| compound | symmetry | case | method | result |
|---|---|---|---|---|
| CdZn7P16 | C2 | - | DFT-r2SCAN | bulk modulus 75 GPa |
| Mg2Ge3O8 | Pmn21 | - | HSE06 (on a learned potential's structures, which DFT didn't relax again where its forces were small, with any size correction from that potential's own relaxations, and in HSE06's lattice) | migration barrier for interstitial Cu along the easiest path, by HSE06 0.74 eV |
| YCo2Si2 | I4/mmm | - | DFT-r2SCAN | formation energy -0.76 eV/atom |
| Ti2ZnSb3(001) surface | P-4m2 | slab: large | BEEF-vdW, on RPBE's structures | adsorption energy of H by BEEF-vdW 0.15 eV; adsorption energy of CH3 by BEEF-vdW 0.66 eV; adsorption energy of H less that of CH3 by BEEF-vdW -0.51 eV |
| GeSi4C5(10-10) surface | P6_3mc | - | r2SCAN+rVV10 | ionization potential 5.57 eV |
| Pb2Sc5Hf2N6 | P6_3/mmc | - | r2SCAN+rVV10 | volume 14.3 Å³/atom |
| LiAl5Sb4Te2 | C2 | - | the study of doping limits (r2SCAN+rVV10, against HSE06's band edges) | p-type doping limit above the valence-band top 0.58 eV; n-type doping limit below the conduction-band bottom 0.64 eV; lower doping limit 0.58 eV |
| NaHf2V2Ge2O | P4/nmm | - | DFT-r2SCAN | volume 16.2 Å³/atom |
| Ni2In2Sn(11-20) surface | P3m1 | non-spin-polarized | DFT-r2SCAN | work function 4.42 eV |
| Mo2ReGeSi5 | I4mm | - | DFT-r2SCAN | volume 13.5 Å³/atom |
| BaCr10O15 | Cmce | - | r2SCAN+U | largest atomic moment 2.77 μB; magnetisation 0.00 T; lead of parallel spins over the best other order -68 meV per magnetic atom |
| Fe6Sn23 | Fm-3m | - | DFT-r2SCAN | bulk modulus 56 GPa |
| Li2Ag3Zn2AlF12 | I4_1/a | - | DFT-HSE06 | calculated least direct gap 3.86 eV |
| In30SnMoO32 | P4mm | - | DFT-r2SCAN | volume 18.2 Å³/atom |
| TaNiB | Cmcm | - | DFT-PBEsol | density 12.75 g/cm³; energy above competing phases 28 meV/atom; states at Fermi level 0.35 per eV per atom |
| Hf4Sn2N3(0001) surface | P-3m1 | - | DFT-r2SCAN | surface energy 0.21 J/m2 |
| Fe13Ti7O30 | P1 | - | r2SCAN+U | mass that the first step gives off as O2 1.0 % |
| BeS(10-14) surface | R3m | - | DFT-r2SCAN | surface energy 0.73 J/m2 |
| KNi2O4 | P2_1/m | - | r2SCAN+U | volume 12.5 Å³/atom |
| Ba2BiNbO6 | Cmc21 | (010) surface | DFT-r2SCAN | surface energy 0.48 J/m2 |
| Mg2Cd3Se5 | I-4m2 | - | G0W0@r2SCAN (with r2SCAN's spin-orbit coupling added) | calculated least direct gap by G0W0 with spin-orbit coupling 2.58 eV; calculated excess of the least direct gap over the band gap by G0W0 with spin-orbit coupling 0.00 eV |
| Lu5Pd2Cu2 | I4/mmm | - | DFT-r2SCAN | formation energy -0.51 eV/atom |
| CsRbSc2O4 | P-6m2 | - | DFT-HSE06 | calculated band gap 4.11 eV |
| Sn4TeSe3 | Cmc21 | - | r2SCAN+rVV10 | magnetic moment 0.00 μB/atom |
| Au2Al3Ge | Pn-3m | - | DFT-r2SCAN | volume 18.4 Å³/atom |
| GaAlIr2Te8 | P2/m | - | r2SCAN+rVV10 | density 8.19 g/cm³; energy above competing phases 76 meV/atom; cohesive energy 3.80 eV/atom; states at Fermi level 0.43 per eV per atom |
| SrLa2Y9Zn2S10 | P4/nmm | - | DFT-r2SCAN | surface energy of the lowest termination of the easiest face 0.52 J/m²; work function of the lowest termination of the easiest face 1.77 eV |
| Sc2MoO6 | P4_2/mnm | - | DFT-HSE06 | formation energy -2.89 eV/atom |
| BaTe | P63/mmc | - | DFT-HSE06 | calculated least direct gap 2.53 eV; calculated band gap with spin-orbit coupling 1.99 eV |
| K5Bi4InSe2S8 | R-3m | - | r2SCAN+rVV10 | magnetic moment 0.00 μB/atom |
| P15S2 | Pc | - | r2SCAN+D4 | calculated band gap 0.68 eV |
| Sn3Te | P4/mmm | - | r2SCAN+rVV10 | bulk modulus 52 GPa |